DFT results

## SnNiCu2 in Amm2, No. 38, -2% (001) biaxial strain
PBEsol results
longest Cu bond length in the first coordination shell: 2.906 Å
lattice strain Δd/d0 of the (001) planes: 2.425 %